## Rb2HgSe (Fm-3m), on the lattice of Cs2HgSe
DFT-PBEsol results
theoretical band gap: 1.8 eV

## CoPt4Ni (P4/mmm)
DFT-HSE06 results
net moment: 0.7 μB per atom

## HgBiAs (P3m1)
r2SCAN+SOC results
volume: 28 Å³ per atom

## ordered Mg0.5Zn0.5BeSe2 (P-42m)
DFT-r2SCAN results
lattice constant a: 5.435 Å
lattice constant c: 5.599 Å
density: 4.253 g/cm³
mean distance to the nearest neighbour: 2.331 Å
mean distance from Se to its 4 nearest neighbours: 2.382 Å